Computed values

[DFT (r2SCAN)] VCd3 in Pm-3m (remark: not the ground state): electronic density of states near the Fermi level (within about 0.2 eV) = 0.636 states/eV per atom, average Fermi velocity = 4.981 10⁵ m/s, DOS spin polarization near E_F = 23.20 %, max. atomic spin moment m_s = 2.708 μ_B
[OFR2] Sc2PtPdGa2 in P-6m2: electronic density of states near the Fermi level (within about 0.2 eV) = 0.416 states/eV per atom
[HSEsol+SOC] Hf3Ti2In3 in Immm, +1.2% shear strain between [001] and [100]: electronic density of states near the Fermi level (within about 0.2 eV) = 0.534 states/eV per atom
[DFT (LDA)] MgSc2Fe in P4/mmm, +2% biaxial strain in the (001) plane, other dimensions held: electronic density of states near the Fermi level (within about 0.2 eV) = 0.519 states/eV per atom, strain-induced change in total energy = 8.802 meV atom⁻¹, average of the two in-plane principal stresses (tension taken as positive) = 3.716 GPa
[DFT (PBEsol)] VNi2Al in P4/mmm, +1% biaxial strain in the (001) plane: electronic density of states near the Fermi level (within about 0.2 eV) = 0.935 states/eV per atom, average Fermi velocity = 3.243 10⁵ m/s, strain-induced change in total energy = 1.003 meV atom⁻¹, average of the two in-plane principal stresses (tension taken as positive) = 1.372 GPa
[WC] VSi in Fm-3m: electronic density of states near the Fermi level (within about 0.2 eV) = 0.996 states/eV per atom, average Fermi velocity = 3.567 10⁵ m/s
[DFT (r2SCAN)] FePd6Ni2 in Fmmm: electronic density of states near the Fermi level (within about 0.2 eV) = 0.655 states/eV per atom, DOS spin polarization near E_F = -60.02 %, max. atomic spin moment m_s = 3.419 μ_B
[DFT (PBEsol)] TiV5Mo2 in I4/mmm: electronic density of states near the Fermi level (within about 0.2 eV) = 1.542 states/eV per atom